First-principles data

We ran DFT-r2SCAN on the Ca5Au4Ge(101) surface (P4/mmm) (film thickness 10.4 Å) and found that its surface energy is 0.93 J m-2.
When the Fe2Co3Pd3(11-20) surface (P3m1) (film thickness 4.0 Å) is calculated with EAM (force field), the surface energy is 1.91 J m-2.
When the Pt4CuAl3(100) surface (Fmmm) (film thickness 9.9 Å) is calculated with DFT (LDA) (remark: doubtful: it includes the strain energy of another functional's geometry), the surface energy is 2.22 J m-2.
We ran DFT-HSE06 on the MgPb4Se5(010) surface (C2/m) (film thickness 8.4 Å) and found that its surface energy is 0.24 J m-2.
When the (010) surface of La6PSb5 (C2/m) (6.8 Å film) is calculated with HSEsol (remark: doubtful: it includes the strain energy of another functional's geometry), the surface energy is 1.11 J m-2.
When the Co3NiCu3(010) surface (Imm2) (film thickness 3.5 Å) is calculated with DFT-r2SCAN, the surface energy is 2.14 J m-2.
We ran DFT-r2SCAN on the CoPd4Al5(101) surface (P4/mmm) (film thickness 8.7 Å) (remark: doubtful) and found that its surface energy is 2.02 J m-2.
We ran DFT (LDA) on the scheelite lithium lutetium fluoride(101) surface (film thickness 9.2 Å) (remark: doubtful: it includes the strain energy of another functional's geometry) and found that its surface energy is 1.23 J m-2.
When the Ni2Se3(0001) surface (R-3c) (film thickness 7.8 Å) is calculated with DFT-r2SCAN (remark: doubtful: it includes the strain energy of another functional's geometry), the surface energy is 0.21 J m-2.
When the (001) surface of CaO2 (Immm) (13.7 Å film) is calculated with DFT (LDA) (remark: doubtful: it includes the strain energy of another functional's geometry), the surface energy is 0.90 J m-2.
When the (11-20) surface of CdZn3Te4 (R3m) (4.4 Å film) is calculated with DFT-HSE06, the surface energy is 0.19 J m-2.
When the TiAuAl(100) surface (I4mm) (film thickness 8.8 Å) is calculated with DFT-HSE06 (remark: doubtful: it includes the strain energy of another functional's geometry), the surface energy is 1.82 J m-2.